First-principles data

SOGGA run on CuAgCdGeS2Te2 (P1) finished: energy of mixing from Cu2CdGeS2Te2 and Ag2CdGeS2Te2 in the C2 structure = -0.742 meV/atom